binary-encounter-Bethe (BEB) theory on G0W0 levels//ωB97X-D3(BJ) run on gaseous HfEt(NMe2)3, name: tris(dimethylamido)(ethyl)hafnium (remark: not checked against measurements) finished: total electron ionization cross section at 10 eV = 1.24 Å², total electron ionization cross section at 12 eV = 2.94 Å², total electron ionization cross section at 15 eV = 6.83 Å², total electron ionization cross section at 20 eV = 15.3 Å², total electron ionization cross section at 30 eV = 27.2 Å², total electron ionization cross section at 50 eV = 36.5 Å²